Crystal  System  Method  Remark  Result
beta-silicon nitride  defect pair of C on the Si site and Ti on the Si site, charge -1, spin 1/2, about Cs symmetry, nucleus: N with 1 C at 1.34 Å, 1 Si at 1.71 Å and 1 Ti at 1.99 Å, 1.99 Å from the atom with the most spin  PBEsol on HSE06 geometries  the sign means little, as η is near 1  quadrupole coupling eQVzz/h of ¹⁴N 2.80 MHz
wurtzite aluminum nitride  defect pair of Be on the Al site and S on the N site, charge +1, spin 1/2, about Cs symmetry, nucleus: N with 4 Al at 1.89 to 1.90 Å, 2.89 Å from the atom with the most spin, mean of 2 alike  r2SCAN on HSE06 geometries  -  quadrupole coupling eQVzz/h of ¹⁴N 0.27 MHz; net spin on the atom (in its Voronoi cell) 0.051 electrons